Simulation summary

- monoclinic ordered Mg₀.₇₅Zn₀.₂₅Se (Cm): r2SCAN meta-GGA hole eff. mass (directional harmonic avg.) 0.516 m_0, highest Γ-point phonon frequency of the simulation cell 323.3 cm-1
- Ti2CSb (P63/mmc): rev-vdW-DF2 computed bandgap 0.00 eV
- rhombohedral Hg₄S₂SeTe (R3m): DFT-LDA (remark: without LO-TO splitting) ω_max(Γ) 276 cm-1
- monoclinic In₂GaAlSb₄ (Pm): DFT-LDA V/N 30.9 Å³/atom